Crystal & Space group & Method & ΔH$_{f}$ [eV atom⁻¹] \\
\hline
La$_{3}$As$_{4}$ & Cm, monoclinic & r²SCAN+rVV10 & -1.4 \\
Cu2SnTaTe5 & P63mc & r²SCAN+rVV10 & -0.2 \\
SrFe$_{6}$Sb & P$\bar{6}$m2, hexagonal & DFT-r2SCAN & 0.3 \\
Sr$_{2}$Cu$_{2}$IrO$_{5}$ & C2/m, monoclinic & DFT-r2SCAN & -1.6 \\
NO$_{2}$ & Pnma, orthorhombic & rev-vdW-DF2 & -0.2 \\
BaFe$_{2}$O$_{4}$ & Cmc2$_{1}$, orthorhombic & DFT-r2SCAN & -2.2 \\
Sr$_{4}$SnW$_{2}$O$_{12}$ & R$\bar{3}$, rhombohedral & DFT-r2SCAN & -2.8 \\
CoMoF7 & P21/m & r²SCAN+U+rVV10 & -2.5 \\
MgB2O4 & C2/c & DFT-r2SCAN & -2.7 \\
SrIn2ZrN4 & R3m & DFT-r2SCAN & -0.8 \\
RuSiO$_{6}$ & P$\bar{4}$2$_{1}$m, tetragonal & r²SCAN+rVV10 & -1.5 \\
Ta$_{4}$V$_{12}$Cr$_{3}$MnB$_{16}$ & I4/m, tetragonal & DFT-r2SCAN & -0.7 \\
CrCoAl$_{2}$ & P4/mmm, tetragonal & DFT-r2SCAN & -0.4 \\
MgCoCuZn$_{2}$As$_{3}$ & R3m, rhombohedral & r²SCAN+rVV10 & -0.2 \\
FeBeB$_{2}$ & Amm2, orthorhombic & DFT-PBEsol & -0.2 \\
Zn$_{2}$(CO$_{3}$)S & Pna2$_{1}$, orthorhombic & r²SCAN+rVV10 & -1.3 \\